Compound	System	Theory	Principal ¹⁷O hyperfine value (smallest in size) [MHz]	Principal ¹⁷O hyperfine value (middle in size) [MHz]	Principal ¹⁷O hyperfine value (largest in size) [MHz]	Core-polarization part of the isotropic ¹⁷O hyperfine coupling [MHz]
low quartz (SiO₂)	F-vacancy pair (FO–VO), charge 0, spin 1/2, about C1 symmetry, nucleus: O with 2 Si at 1.61 to 1.62 Å, 3.19 Å from the atom with the most spin	HSE06	-16.8	-16.8	-23.3	1.21
baddeleyite-type HfO₂	Co substituting for Hf (CoHf), charge -2, spin 3/2, about C1 symmetry, nucleus: O with 3 Hf at 2.09 to 2.17 Å and 1 Co at 2.29 Å, 2.29 Å from the atom with the most spin	HSE06	-7.02	-7.18	-12.6	0.81